Simulation summary

Calculations on Zr substituting for Sn (site 1 of 2) in SnS2 in R-3m (1 in 12) with r2SCAN+D3(BJ) (remark: doubtful) yield a lattice constant c of 53.57 Å.
With r2SCAN, we obtain for indium-site lead in rhombohedral InNiF6 in R-3 (1 in 4) (remark: doubtful) a computed widest gap near the Fermi level of 1.431 eV and a computed gap between filled and empty levels of 0.000 eV.
Calculations on a (11-20)-oriented hexagonal NbMoN2 surface in P6_3/mmc (4.3 Å film) with r2SCAN yield a work function of 3.80 eV.
Calculations on a sheet of monoclinic TiSn2TaS8 in P2/m (2 layers) with HSE06+D3(BJ) (remark: doubtful) yield a work function of 5.72 eV.